With r2SCAN with semicore states, we obtain for an O atom (bonded to 2 In and 1 Ga at 1.85 to 2.13 Å) in InGaZnO4 in a low-density amorphous state at 5.53 g/cm³ (no defects, quench #2) (remark: such values missed their lab check; a learned potential made the glass) a ¹⁷O NMR quadrupolar coupling parameter C_Q of 5.02 MHz.